{"formula": "zirconium trialuminide", "sg": "I4/mmm", "case": "free-standing 1.15 nm diameter [100] nanowire, D023 structure, 24 atoms per repeat, as Al18Zr6", "xc": "RPBE on rescaled r²SCAN geometries", "remark": "this method missed its lab check on elements' work functions", "work function [eV]": 3.86}